the transition state of the gas-phase protolysis Ta(OH)3Cl2 + H2O → Ta(OH)4Cl + HCl, singlet path; ωB97X-D3(BJ); Ta-Cl distance (breaking bond): 2.91 Å; Ta-Cl Mayer bond order (breaking bond): 0.31; H-O distance (breaking bond): 1.56 Å; H-O Mayer bond order (breaking bond): 0.17; Ta-O distance (forming bond): 2.03 Å; Ta-O Mayer bond order (forming bond): 0.84
reactant complex (RC) for the ligand-exchange reaction Ta(C₂H₅)(CH₃)₃Cl + Zn(C₂H₅)₂ → Ta(C₂H₅)₂(CH₃)₃ + Zn(C₂H₅)Cl in the gas phase, singlet; ωB97X-D3(BJ); Ta-Cl distance (bond that the reaction breaks): 2.40 Å; Ta-Cl Mayer bond order (bond that the reaction breaks): 0.96; Zn-C distance (bond that the reaction breaks): 1.97 Å; Zn-C Mayer bond order (bond that the reaction breaks): 0.95; Ta-C distance (bond that the reaction forms): 3.87 Å; Ta-C Mayer bond order (bond that the reaction forms): 0.03